Calculated properties

Q: What does r2SCAN-D4/SMD//B3LYP-D4 give for Al–P bond cleavage in Al(OH)₂(H₂O)-PH₂ (a cluster model of AlP) by HBr in aqueous solution (with 3 extra waters treated explicitly, 1 mol L⁻¹ preassembled etchant, metal first coordinates the incoming group) (remark: this method missed its lab check; the change with temperature is unreliable; the metal has fewer neighbors than in many solids, so may react far more easily than its film; the metal may hold too few waters; ωB97M-V's barriers on metals are below measured ones)?
A: The log10 of the Eyring rate per bond in s⁻¹ (80 °C, 1 mol/L of preassociated etchant) is 6.7.

Task: estimate the RPBE//rev-vdW-DF2 result for H abstraction from H₂O* forming OH* and H* on Ir(211) functionalized with 1.6 acac per nm² (1.82 nm² cell, acac: acetylacetonate) (remark: the layer has a lower arrangement that the search missed; counts from the reactant's rearranged layer; the top may be too high, as its layer is in a higher form than the reactant's; the search may have missed a lower arrangement of the layer).
Answer: reverse activation barrier from the separately adsorbed products 1.55 eV

Q: What does r2SCAN+rVV10 give for the band of the Si-Cl stretch of Cl bonded to Si (one mode per cell) at the reacting site after the step O-H* + SiMe3Cl → O-SiMe2Cl* + CH4 on alpha-cristobalite SiO₂ (101) surface carrying 4.9 × 10¹⁴ single silanols/cm² (1.6 nm² surface cell) (remark: not checked against measurements; the product may have lower forms; less sure, as it couples to atoms that were held)?
A: The infrared intensity (per cell, field normal to the surface) is 10 km/mol.

Q: What does HSE06 on r2SCAN geometries give for an O atom (bonded to 3 Ga; 3.89 Å from the defect) at an O vacancy (charge 0; the missing O was bonded to 3 Ga; nearest metals Ga at 1.4 Å, Ga at 1.8 Å, Ga at 2.2 Å, Ga at 2.8 Å and Ga at 3.0 Å) in amorphous Ga₂O₃ (a-Ga₂O₃) (remark: such values missed their lab check; a learned potential made the glass)?
A: The quadrupole coupling C_Q of ¹⁷O is 5.41 MHz.

Q: What does DFT-PBEsol give for the band of the symmetric C-H stretch of CH3 bonded to Si (3 modes per cell) at the reacting site after the step O-H* + SiMe3(NMe2) → O-SiMe3* + HNMe2 on TiN(111) with a full next-N-site layer of O, one in three of them bearing H (0.9 nm² surface cell) (remark: an idealized termination; the product may have lower forms)?
A: The mean length of the stretching bonds is 1.104 Å.

Task: estimate the hybrid DFT (HSE06) result for zinc-site sodium next to oxygen-site sulfur in wurtzite ZnO (P6₃mc, hexagonal) (ground-state structure at each charge state q) (remark: not checked against measurements).
Answer: relaxation volume (charge +3, Fermi level at the valence band top) 28.3 Å³, relaxation volume (charge +3, Fermi level at the conduction band bottom) 36.1 Å³, slope of the formation energy with tensile biaxial strain in the (001) plane (charge +3, Fermi level at the valence band top) -222 meV/%, slope of the formation energy with tensile strain under uniaxial stress along [100] (charge +3, Fermi level at the valence band top, minimum over orientations) -74 meV/% and slope of the formation energy with tensile strain under uniaxial stress along [100] (charge +3, Fermi level at the valence band top, maximum over orientations) -39 meV/%

Task: estimate the HISS result for silicon-site vanadium next to the silicon vacancy in 4H-SiC (P6₃mc, hexagonal) (Si(h) and Si(k) sites, total magnetization 2 μ_B (q = -1) and 1 μ_B (q = -2)) (remark: the spin is unsure; this method missed its lab check).
Answer: transition level above valence band (-1/-2) 2.65 eV and transition level below conduction band (-1/-2) 1.03 eV

Q: What does HISS + one-dimensional multiphonon theory with HSE06 coupling give for magnesium-site hafnium in rock-salt MgO (spin magnetic moments of 0 and 1 μB in charge states +2 and +1, respectively) (remark: the carrier changes its orbital on the way; from an extrapolated curve; other routes probably dominate; such values missed their lab check badly, and real capture can be far faster)?
A: The direct multiphonon capture cross-section at 300 K (electron capture at charge +2) is 1e-16 cm².

Q: What does PBEsol ΔSCF on r2SCAN+rVV10 geometries give for a surface As atom (bonded to 3 Ga, and to W of the adsorbate; 0.2 Å below the adsorbate-free surface's top heavy atom) beside intact adsorbed WF6 on clean GaAs(110) surface (adsorption density 0.74 nm⁻²) (remark: its lab check passed, but had no case like this; its calibration, in a metal, may not carry over)?
A: The core-level As 3d5/2 binding energy (from the vacuum level of the adsorbate-free surface, calibrated to one measured line) is 45.95 eV.

Q: What does DD-r2SCAN give for the oxygen vacancy in rutile TiO₂ (P4₂/mnm, tetragonal) (spin magnetic moments of 1 and 2 μB in charge states +1 and 0, respectively) (remark: depends on the cell's size; the host also self-traps holes; from an extrapolated curve; such barriers missed their lab check, and real ones can be far lower)?
A: The classical capture barrier from the configuration-coordinate curves (hole capture at charge 0) is 1.68 eV and the Marcus capture barrier (hole capture at charge 0) is 1.86 eV.

Task: estimate the hybrid DFT (HSE06) result for Mg on In's site next to Sn on In's site in bixbyite In2O3 (Ia-3) (charge +1, spin 1/2, on the In site with 6 O at a mean 2.18 Å and the In site with 6 O at a mean 2.19 Å, about C1 symmetry, nucleus: In with 6 O at 2.13 to 2.27 Å, 4.64 Å from the atom with the most spin) (remark: the isotropic part lacks core polarization).
Answer: isotropic ¹¹⁵In hyperfine coupling a -69.7 MHz and axial ¹¹⁵In hyperfine coupling b (A∥ = a + 2b) 3.38 MHz

Q: What does ωB97M-V/C-PCM//B3LYP-D4 with no outer waters give for [TaO(OH)₃(H₂O)₂](aq) + C₆H₉NO₆ ⇌ [Ta(C₆H₆NO₆)(OH)₂(H₂O)](aq) + 3 H₂O (ligand, in any protonation state: nitrilotriacetate) (remark: not checked against measurements, and ωB97M-V/SMD's mean absolute error on binding constants is 9.3 log units)?
A: The log10 of the equilibrium constant at 25 °C is 20.7.

Task: estimate the RPBE on r2SCAN+rVV10 geometries result for a Hf₀.₅Zr₀.₅O₂(001) thin-film capacitor (polar Pca21 phase, LaO-terminated LaNiO₃(001) electrodes, short-circuited) (8 cation planes thick, ordered alloy, cubic perovskite LaNiO3 strained to fit the film, abrupt single-domain model, polarization counted from cubic fluorite) (remark: the same calculation in r2SCAN+rVV10 missed its lab check; the electrode is strained by up to 6.2%; an electrode reconstructed; includes any change in the interface's bonding).
Answer: change in the electron barrier on polarization switching (pointing away from the electrode minus toward it) 0.35 eV

Q: What does hybrid DFT (HSE06) give for oxygen-site fluorine next to oxygen-site nitrogen in HfZrO₄ (Pc, monoclinic) (polar orthorhombic phase, Hf and Zr in alternate (001) planes, charge +1, spin 1/2, on the O site with 1 Hf and 2 Zr at a mean 2.11 Å and the O site with 2 Hf and 1 Zr at a mean 2.11 Å, about C1 symmetry, nucleus: Hf with 5 O at 2.04 to 2.20 Å, 1 N at 2.17 Å and 1 F at 2.31 Å, 2.17 Å from the atom with the most spin) (remark: this charge is never the stable one; the isotropic part lacks core polarization)?
A: The isotropic ¹⁷⁷Hf hyperfine coupling a is -17.5 MHz and the axial ¹⁷⁷Hf hyperfine coupling b (A∥ = a + 2b) is -0.74 MHz.

Q: What does r2SCAN+rVV10 give for a lone Ni adatom at a square-microfaceted A step on Al(111) (remark: this method missed its lab check on barriers; the adatom is metastable, as it's lower once it enters or rearranges the surface; it may sink or react before it hops)?
A: The hopping barrier on the upper terrace is 0.093 eV, the hopping barrier along the step's foot is 0.849 eV, the barrier for descending the step by a hop, from its upper edge is 0.141 eV, the Ehrlich-Schwoebel barrier by a hop (descent saddle less terrace saddle) is 0.048 eV, the barrier for descending the step by exchange, from its upper edge is 0.141 eV and the Ehrlich-Schwoebel barrier by exchange (descent saddle less terrace saddle) is 0.048 eV.

Task: estimate the binary-encounter-Bethe (BEB) theory on G0W0 levels//ωB97X-D3(BJ) result for gaseous Hf(SiH3)Cl3 (name: trichloro(silyl)hafnium) (remark: not checked against measurements).
Answer: electron-impact ionization rate coefficient (Maxwellian electrons, kT = 2 eV) 4.2e-16 m³/s, electron-impact ionization rate coefficient (Maxwellian electrons, kT = 3 eV) 3.8e-15 m³/s, electron-impact ionization rate coefficient (Maxwellian electrons, kT = 5 eV) 2.7e-14 m³/s and electron-impact ionization rate coefficient (Maxwellian electrons, kT = 10 eV) 1.4e-13 m³/s

Task: estimate the DFT (r2SCAN) result for aluminum-site boron next to nitrogen-site carbon in 2H-AlN (Cs geometry, charge q = +2).
Answer: mean distance from B to 2 N neighbours (for the defect's B) 1.508 Å, bond length C-B (at the defect) 1.542 Å and net spin moment 1 μB

Task: estimate the ωB97M-V without VV10//ωB97X-D3(BJ) result for gaseous TeMe(NEt2) (name: (diethylamido)(methyl)tellurium) (remark: not checked against measurements).
Answer: mean static electronic polarizability 16.8 Å³

Q: What does PBE0-D3(BJ)//ωB97X-D3(BJ) give for gaseous ZrH4 (name: zirconium tetrahydride)?
A: The adiabatic electron affinity is 0.95 eV.

Q: What does PBEsol on r2SCAN geometries give for gallium diffusion by exchange with a vacancy in TiAlN₂ (I4₁/amd, tetragonal) (ordered alloy, substitutional on the N site, paired with a N vacancy) (remark: the same calculation in r2SCAN missed its lab check)?
A: The activation energy of diffusion at a fixed vacancy concentration is 2.61 eV.

Task: estimate the r2SCAN on r2SCAN+rVV10 geometries result for the reaction Si-CH3 + H2S → Si-SH + CH4 of one molecule with one Si-CH3 bond in porous organosilicate glass (SiCOH) with two methyl groups to three Si (modelled as Si27C18O45H54) (lowest found in a search over such bonds) (remark: the same calculation in r2SCAN+rVV10 missed its lab check on reaction energies; the glass is a bond-switching model).
Answer: reaction energy (from the free gas and the empty glass, with the by-product removed to the gas, negative if favourable) -0.69 eV

Task: estimate the HSE06 on r2SCAN geometries result for an In atom (bonded to 5 O; 2.95 Å from the defect) at interstitial H (charge -1; as a hydroxyl; nearest metals Zn at 2.5 Å, In at 2.6 Å, In at 2.6 Å, Ga at 2.6 Å and In at 2.9 Å) in In-Ga-Zn oxide (amorphous, 3:1:1 metal atomic ratio) (remark: such values missed their lab check, which had only other elements; a learned potential made the glass; metals trap two of the electrons, and in HSE06 such forms are almost never as stable as charge +1; includes a lasting rearrangement of the glass).
Answer: quadrupole coupling C_Q of ¹¹⁵In 160 MHz

Task: estimate the HSE06 on r2SCAN geometries result for an In atom (bonded to 6 O; 3.38 Å from the defect) at an O vacancy (charge +2; the missing O was bonded to 2 In and 1 Ga; nearest metals In at 2.0 Å, In at 2.3 Å, Ga at 2.5 Å, In at 3.1 Å and In at 3.4 Å) in In-Ga-Zn oxide (amorphous, 2:1:1 metal atomic ratio) (remark: such values missed their lab check, which had only other elements; a learned potential made the glass; includes a lasting rearrangement of the glass).
Answer: quadrupole coupling C_Q of ¹¹⁵In 180 MHz

Q: What does HSE06 on r2SCAN geometries give for an O atom (bonded to 2 Ga and 2 Zn; 3.76 Å from the defect) at an O vacancy (charge +2; the missing O was bonded to 3 Ga; nearest metals Ga at 1.7 Å, Ga at 1.9 Å, Ga at 2.5 Å, Ga at 3.3 Å and Zn at 3.3 Å) in amorphous GaZnO_x (Ga/Zn = 2/1) (remark: such values missed their lab check; a learned potential made the glass; includes a lasting rearrangement of the glass)?
A: The quadrupole coupling C_Q of ¹⁷O is -3.86 MHz.

Q: What does rev-vdW-DF2 give for atomic nitrogen occupying a subsurface interstice of aluminum/ruthenium-terminated RuAl(110) (most stable subsurface site at depths of 2.15 to 4.3 Å, 1.3 N per nm²)?
A: The height of N above the clean surface's top atoms is -3.11 Å, the distance from N to the nearest Al is 1.84 Å, the distance from N to the nearest Ru is 2.10 Å and the Bader charge of N is -1.63 e.

Q: What does r2SCAN-D4//ωB97X-D3(BJ) give for the gas-phase dissociative ionization e⁻ + Cu(acac)(thf) → Cu(acac) + THF⁺ + 2 e⁻ (acac: acetylacetonato, thf: tetrahydrofuran) (remark: not checked against measurements)?
A: The thermochemical threshold energy at 0 K is 9.90 eV.

Q: What does r2SCAN on PBEsol geometries give for Ta₃₆Al₂₄C₄₀ (amorphous) (from a melt-quench simulation) (remark: some light atoms bonded to each other; a learned potential made the glass)?
A: The rough share of the projected density of states at the Fermi level (on Ta) is 80 %, the rough share of the projected density of states at the Fermi level (on Al) is 5 % and the rough share of the projected density of states at the Fermi level (on C) is 14 %.

Task: estimate the DFT-PBEsol result for the α-MoO₃(010)-supported W_4 cluster (bare support) (lowest-energy structure found, unreacted with the surface) (remark: the same calculation in r2SCAN+rVV10 missed its lab check; an atom lies within the surface; includes a change of depth between the clusters; a larger cell may hold a lower, longer shape; rests on an intact structure that is metastable against reacting with the surface).
Answer: energy to split into adsorbed clusters of 2 and 2 atoms -0.18 eV

Q: What does DFT (r2SCAN) give for an O atom (neighbours Ga at 1.85 Å (which has 4 O), Ga at 1.94 Å (5 O), In at 2.20 Å (6 O)) in amorphous In-Ga-Zn oxide (In:Ga:Zn = 1:2:1) (defect-free, quenched sample 6) (remark: not checked against measurements; a learned potential made the glass)?
A: The initial-state O 1s binding-energy shift (relative to its element's mean in the defect-free film) is -0.20 eV.

Q: What does hybrid DFT (HSE06) give for silicon-site vanadium in Si₂N₂O (Cmc2₁, orthorhombic) (ground-state structure at each charge state q) (remark: the supercell may bias an open shell's anisotropy; not checked against measurements)?
A: The slope of the formation energy with tensile biaxial strain in the (001) plane (charge 0) is -119 meV/% and the slope of the formation energy with tensile strain under uniaxial stress along [100] (charge 0) is -68 meV/%.

Q: What does DFT (r2SCAN) give for an O atom (bonded to 2 In and 1 Ga; to 3 In and 1 Ga without the defect; 2.64 Å from the defect) at interstitial H (charge +1; as a hydroxyl; nearest metals In at 2.6 Å, In at 2.6 Å, In at 2.6 Å, In at 2.8 Å and In at 3.2 Å) in amorphous InGaO_x (In/Ga = 3/1) (remark: not checked against measurements; a learned potential made the glass; includes a lasting rearrangement of the glass; without the cell's charged background, about 0.2 eV higher per unit of positive charge; with the core hole its sign may differ)?
A: The initial-state O 1s binding-energy shift (relative to its element's mean in the defect-free film) is -0.34 eV and the initial-state O 1s binding-energy shift (relative to the same atom without the defect) is -0.12 eV.

Task: estimate the transition-state theory on r2SCAN+rVV10 result for an Au monomer at a close-packed step on W(110) (remark: this method missed its lab check on barriers; the slab's magnetism may be an artefact).
Answer: rate per path of hopping on the terrace (25 °C) 4.1e+07 s⁻¹, rate per path of hopping on the terrace (100 °C) 3.1e+08 s⁻¹, rate per path of hopping on the terrace (250 °C) 3.2e+09 s⁻¹ and rate per path of hopping on the terrace (400 °C) 1.2e+10 s⁻¹